- Al$_5$Bi$_2$As$_2$Sb [R3m, rhombohedral]: GGA-PBEsol (remark: without LO-TO splitting) highest phonon wavenumber at q = 0 (without LO–TO splitting) 344 1/cm
- Rb2AsOF5 [I4mm]: GGA-PBEsol bulk modulus 18 GPa
- TiSeTe [C2/m, monoclinic]: r2SCAN+rVV10 Ti-site bond length averaged over the 6 nearest neighbours 2.659 Å
- Ba$_2$TaO$_4$ [I4/mmm, tetragonal], at 2 GPa: r2SCAN+D3(BJ) atomic volume 15.6 Å^3/atom
- TiTaSi [P4/nmm, tetragonal]: GGA-PBEsol atomic volume 16.2 Å^3/atom
- Fe$_3$Ga [Immm, orthorhombic], -1% uniaxial strain along [010]: GGA-PBEsol (remark: without LO-TO splitting) highest phonon wavenumber at q = 0 (without LO–TO splitting) 301 1/cm
- AgGaSeTe [I212121]: GGA-PBEsol (remark: without LO-TO splitting) highest phonon wavenumber at q = 0 (without LO–TO splitting) 222 1/cm
- KSrNb2O6 [P4/mmm]: OFR2 formation energy per atom -2.86 eV per atom
- KLaHgBr$_6$ [P312, trigonal], at 1 GPa: HSEsol calculated E$_{gap}$ 3.28 eV
- Ga$_2$S$_5$ [C2/m, monoclinic]: LDA conduction-band effective mass 0.27 m_e
- Mg$_4$PdAl [I422, tetragonal]: PET-OMat-S (machine-learned potential) bulk modulus 57 GPa
- monoclinic AlNbO$_4$, +2% biaxial strain in the (001) plane, other dimensions held: HSE06+BSE binding energy of the lowest Q = 0 exciton 1.181 eV, energy of the first bright exciton 4.309 eV, refractive index at 589 nm including excitonic effects 2.093